Simulation summary

Crystal & Symmetry & System & Theory & Surface energy σ [J/m^2] \\
\hline
intermetallic Ta$_3$V$_3$Rh$_2$ (10$\bar{1}$0) surface & R32, rhombohedral & 6.0 Å film & DFT (PBEsol) & 3.1 \\
Y4Ge2N & I4/mmm & (001) surface, 7.5 Å film & SevenNet-0 (machine-learned potential) & 0.6 \\